Calculations on Zr4Fe2IrRh (P4/mmm) with r2SCAN meta-GGA yield a density of electronic states g(E) within roughly 0.2 eV on either side of the Fermi level of 0.458 states/eV per atom, a spin polarization near the Fermi level of 55.58 % and a maximum site-projected spin moment of 1.816 μ_B.
Calculations on MgTi2N (C2/m) with MS0 yield a density of electronic states g(E) within roughly 0.2 eV on either side of the Fermi level of 0.762 states/eV per atom and an average band velocity magnitude at EF of 2.434 10⁵ m/s.